Simulation summary

We ran LDA on a (11-20) slab of trigonal MoRhCo2 (P3m1) (5.3 Å thick film) (remark: doubtful: it includes the strain energy of another functional's geometry) and found that its specific surface energy is 3.1 J m⁻².